Computed values

Task: estimate the HSE06-D3(BJ)//r2SCAN+rVV10 result for the reaction Si3H8(g) + H* → SiH3* + Si2H6(g) (exchange with a surface group; the molecule's Si atom gives one of its own H atoms to the leaving group, and takes the surface's) at a surface Si atom on H-covered Si(001)-2×1, strained by −1.5% in its plane (A = 2.29 nm² per surface cell) (remark: not checked against measurements).
Answer: reactant adsorption energy (negative if bound) -0.65 eV, reaction energy ΔE, separated reactants → separated products -0.33 eV, reaction energy from separated reactants to adsorbed products, before desorption -0.77 eV and product desorption energy 0.45 eV

Q: What does r2SCAN+rVV10 give for the reaction N-H* + TiCl4 → N-TiCl3* + HCl (first ligand exchange) on TiN(111), with a full layer of NH in the places of the next N (A = 0.93 nm² per surface cell) (remark: not checked against measurements)?
A: The reactant adsorption energy (negative if bound) is -1.14 eV, the reaction energy ΔE, separated reactants → separated products is -0.52 eV, the reaction energy from separated reactants to separated products, best site found is -0.82 eV, the reaction energy from separated reactants to adsorbed products, before desorption is -0.95 eV and the product desorption energy is 0.43 eV.